Computed values

TaIrCo$_{4}$ (F$\bar{4}$3m, #216) by PBEsol → bulk modulus 253 GPa
Y3Ni2AuAl3 (P-62m) by PBEsol → calculated band gap 0.00 eV